Calculated properties

HfNi6Sb (P4/mmm, tetragonal)
functional: LDA
volume: 12.1 Å³/atom

GaAlTe3 (Cmc2_1, orthorhombic)
functional: LDA
remark: doubtful
electron effective mass: 0.22 m_e

Y2IrPdC (P4/mmm, tetragonal)
functional: HSE06
lowest optical phonon at the zone centre (negative if imaginary): 27.53 cm⁻¹

LiHg2GaTe4 (I-42m)
functional: r2SCAN
lowest optical phonon at the zone centre (negative if imaginary): 25.80 cm⁻¹

SrSi (R-3m)
functional: r2SCAN
remark: doubtful
Drude plasma energy (along c): 1.436 eV

LaAuZnAl2 (I-4m2, tetragonal)
functional: r2SCAN
density of states within about 0.2 eV of the Fermi level: 0.372 states/eV per atom
Drude plasma energy (mean over directions): 5.380 eV
Drude plasma energy (in the basal plane): 5.216 eV
Drude plasma energy (along c): 5.694 eV
resistivity times mean free path, ρλ (mean over directions): 14.18 10⁻¹⁶ Ω m²
resistivity times mean free path, ρλ (in the basal plane): 15.44 10⁻¹⁶ Ω m²

Zr2Ta5NbO12 (P1, triclinic)
functional: SevenNet-0 (machine-learned potential)
volume: 14.3 Å³/atom

B4NAs2Bi (I-4, tetragonal)
functional: SevenNet-l3i5 (machine-learned potential)
remark: without LO-TO splitting
highest zone-center phonon: 623 cm-1